Simulation summary

[MS-PBEl] Cu2GaInMgS5 (Cm) (remark: doubtful: it includes the strain energy of another functional's geometry): energy of mixing ΔE_mix (reference states: MgCu2In2S5 and MgCu2Ga2S5, both in space group Cm) = 3.990 meV atom⁻¹